rev-vdW-DF2 run on Ge in place of one Si atom 4.5 Å below the Si-terminated hexagonal MoSi2(10-11) surface (remark: this method missed its lab check on pure metals) finished: substitutional energy of Ge at the Si site (μ_Ge and μ_Si from the pure solids) = 0.63 eV
r2SCAN run on amorphous In-Ga-Zn-O (In:Ga:Zn = 5:1:6), O atom (bonded to 2 In and 1 Zn; 3.27 Å from the defect) at interstitial H (charge +1; as a hydroxyl; nearest metals In at 2.5 Å, In at 2.7 Å, In at 2.7 Å, Zn at 2.8 Å and Zn at 3.0 Å) (remark: such values missed their lab check; a learned potential made the glass) finished: C_Q (e²qQ/h) of ¹⁷O = 2.63 MHz, asymmetry ηQ of the quadrupole coupling tensor = 0.72